DFT results

Calculations on Mg2Ni2Sn [#164] with G0W0 from r2SCAN yield a G0W0 electron lifetime at 2 eV of 5.7 fs, a G0W0 electron inelastic mean free path at 2 eV of 5.2 nm, a G0W0 electron inelastic mean free path at 5 eV of 2.04 nm, a G0W0 quasiparticle lifetime of holes 2 eV below the Fermi level of 2.7 fs and a hole IMFP at 2 eV (G0W0) of 0.3 nm.
With BSE on r2SCAN, we obtain for GeHfO5Sr [#15] an O K-edge XLD of 2.45 Mb and a Bethe-Salpeter exciton binding energy E_b of the first O 1s absorption peak of 1.4 eV.
With r2SCAN, of the electrons alone, at long wavelengths, we obtain for spinel S4Sc2Zn a double refraction of 0.000 and a refractive index of 2.605.
With r²SCAN, we obtain for the Ge3Y5(0001) surface [#193] a workfunction of 2.34 eV.
With r2SCAN+rVV10, we obtain for the (001) surface of Y6CoBi2 [Imm2] a surface formation energy of 1.06 J m⁻².
With Boltzmann equation in r2SCAN, we obtain for ordered Mg0.5Zn0.5S [#122] a wave-like tunneling fraction of the lattice thermal conductivity at 300 K from the Boltzmann transport equation with r2SCAN of 1.35 %, a ratio of largest to smallest principal lattice thermal conductivity at 300 K from the phonon Boltzmann equation at the r²SCAN level of 1.07, a smallest principal value of the lattice thermal conductivity tensor at 300 K from the Boltzmann transport equation with r²SCAN of 14.42 W/(m K), an average phonon broadening relative to mode frequency at 300 K from the BTE with the r2SCAN functional of 1.02 %, a κ_l,avg (300 K, phonon BTE, r2SCAN) of 14.77 W/(m K) and a r²SCAN κ_l,avg at T = 300 K and grain size d = 20 nm of 3.22 W/(m K).
Calculations on As2ScZr [#166] with r²SCAN yield a bulk modulus of 108 GPa.
With r²SCAN, we obtain for scandium oxysulfide (Sc2O2S) [#194] a λ (r2SCAN, electron doping of 0.05 e/atom) of 1.06, a logarithmic average phonon frequency ω_log at a doping of 0.05 electrons per atom in r2SCAN of 30.8 meV, a T_c (anisotropic, r2SCAN, 0.05 e⁻/atom doping) of 25.2 K and a r2SCAN superconducting T_c for n-type doping of 0.05 electrons/atom of 27.6 K.
Calculations on CsF6FeMn [#74] with r2SCAN+U yield a bulk modulus of 49 GPa.
With r2SCAN+rVV10, we obtain for terbium oxyselenide (Tb2O2Se) [#164] (remark: 4f moments left out) a magnetic moment of 0.00 μB per atom.
With r²SCAN, we obtain for Pt3Se4 [#166] a bulk modulus of 51 GPa.
Calculations on Bi2In4Se9 [#165] with HSE yield an atomic volume of 27.4 Å³ per atom.